We ran LAK on r2SCAN geometries on an O atom (of a hydroxyl; neighbours Ga at 1.88 Å (which has 4 O), In at 2.15 Å (5 O); H at 0.993 Å; 0.99 Å from the defect) at an O vacancy holding two H (charge +2; as one H on metal and a hydroxyl; the missing O was bonded to 2 In and 2 Zn; nearest metals Zn at 1.9 Å, Zn at 2.0 Å, In at 2.3 Å, In at 2.7 Å and Ga at 3.5 Å) in low-density amorphous InGaZnO4 (5.24 g/cm³) (remark: such values missed their lab check; a learned potential made the glass) and found that its oxygen-17 quadrupolar coupling C_Q is 5.79 MHz and its quadrupolar asymmetry is 0.88.